Computed values

LAK on r²SCAN geometries predicts that an O atom (bonded to 1 In and 1 Ga; 3.59 Å from the defect) at interstitial H (charge -1; as H on metal; nearest metals Zn at 1.7 Å, In at 1.9 Å, Zn at 3.0 Å, Ga at 3.3 Å and Ga at 3.5 Å) in amorphous InGaZnO₄ with a low mass density of 5.53 g cm⁻³ (remark: such values missed their lab check; a learned potential made the glass; usually not the lowest form at this charge) has a C_Q(¹⁷O) of 4.37 MHz.